DFT results

Ir3Zn in Cmmm by HSE12 (remark: without LO-TO splitting) → highest phonon wavenumber at q = 0 (without LO–TO splitting) 220 cm⁻¹
In4BNP4 in R3m by r2SCAN meta-GGA → formation energy from the elements -0.01 eV per atom
MnCo2Sn in Fm-3m, +3% uniaxial strain along [110] by OFR2 → theoretical band-gap energy 0.00 eV
V7Pt in Im-3m by r²SCAN+SOC → D(E) averaged from about 0.2 eV below to about 0.2 eV above EF 0.931 states/eV per atom
Eu2AgMg in Amm2 by SevenNet-l3i5 (machine-learned potential) (remark: doubtful: it relaxed to a cell whose proportions differ from the given one's by over 8%) → formation energy from the elements -0.19 eV per atom
HfZrTiTeS5 in P1 by r²SCAN+rVV10 (remark: doubtful: it includes the strain energy of another functional's geometry) → excess enthalpy over a mechanical mixture of R3 HfZrTiS6 and R3 HfZrTiTe6 11.10 meV atom⁻¹
WMoSi4 in P4/nmm by HSE03 → theoretical band-gap energy 0.00 eV
NbWS2Te2 in P-6m2, lattice fixed to that of TiWS2Te2 by rVV10 → D(E) averaged from about 0.2 eV below to about 0.2 eV above EF 0.832 states/eV per atom
YSc3Zn4 in P4/mmm by r²SCAN+rVV10 → D(E) averaged from about 0.2 eV below to about 0.2 eV above EF 0.827 states/eV per atom
Ca3Cd2P4 in C2/m by r2SCAN meta-GGA (remark: without LO-TO splitting) → highest phonon wavenumber at q = 0 (without LO–TO splitting) 402 cm⁻¹
Na2CaSnSTe3 in Cm by r2SCAN meta-GGA → volume 37.3 Å³/atom
Ti4N5 in I4/m by r2SCAN meta-GGA → unit-cell parameter a 6.661 angstrom, c 4.127 angstrom, mass density 4.742 g cm⁻³, avg. NN distance rNN 2.038 angstrom
LaTiAu2Zn in I-4m2 by r2SCAN meta-GGA → D(E) averaged from about 0.2 eV below to about 0.2 eV above EF 0.940 states/eV per atom
BaHfSb2O8 in C2/m by HSE06 hybrid DFT → theoretical band-gap energy 4.35 eV
YScInN3 in P3m1 by PET-MAD-S 1.6 (machine-learned potential) → lowest ω_opt(Γ) (< 0 if imaginary) 112.1 cm⁻¹, average κL at 300 K 9.391 W m⁻¹ K⁻¹, lattice thermal conductivity perpendicular to the c axis at 300 K 9.757 W m⁻¹ K⁻¹, lattice thermal conductivity in the c direction at 300 K 8.659 W m⁻¹ K⁻¹, orientation-averaged phonon thermal conductivity at 300 K for isotopically pure material 9.396 W m⁻¹ K⁻¹
Ca6S5Se in C2/m, uniaxial [100] strain of -1% by HSE06 hybrid DFT → theoretical band-gap energy 3.26 eV
Ba2ZrNbO6 in Fm-3m by DFT-LDA (remark: without LO-TO splitting) → highest phonon wavenumber at q = 0 (without LO–TO splitting) 790 cm⁻¹
aluminum monoselenide in C2/m by r²SCAN+D3(BJ) → volume 26.2 Å³/atom
Li3Sr3P2Sb in P-62m by evGW0@r²SCAN → theoretical minimum direct energy gap 2.203 eV
h-boron nitride in P6_3/mmc, +4.5% shear deformation between [0001] and [1-100] by GW (G0W0 from HSE06) → theoretical band-gap energy 6.41 eV; vs measured: unstrained BN (hexagonal (α-BN), P63/mmc): band gap 6.0 eV (approximate)
Fr2ZnCdI6 in P-3m1 by HSE06 hybrid DFT → theoretical minimum direct energy gap 3.026 eV
Ti4Ta4CrMo in P-1 by HSE06 hybrid DFT → D(E) averaged from about 0.4 eV below to about 0.4 eV above EF 0.862 states/eV per atom, highest phonon frequency at q = 0 for the cell used in the calculation 288.1 cm⁻¹, excess enthalpy over a mechanical mixture of C2/m Ti2Ta2Mo and C2/m Ti2Ta2Cr 7.490 meV atom⁻¹
Cd2BeS2Te in I-4m2 by AK13 → electron effective mass m* 0.29 m_0
Y4ZrNbZn6 in C2/m by SevenNet-l3i5 (machine-learned potential) → Voigt–Reuss–Hill shear modulus 26.99 GPa, Hill-averaged Young's modulus 72.58 GPa, Poisson's ratio (Hill) 0.344, polycrystalline P-wave velocity 4.286 km/s, transverse elastic wave velocity in the polycrystal 2.088 km/s, θD^el 253.8 K